Formula  Space group  Case  Functional  DOS near EF (about ±0.2 eV) [states/eV per atom]  Electron spin polarization in an energy window around EF [%]  Maximum spin magnetic moment on a single atom [Bohr magnetons]
NiPd₂  Immm  (001) surface plane, slab thickness = 12.2 Å  SOGGA  1.725  -76.48  0.943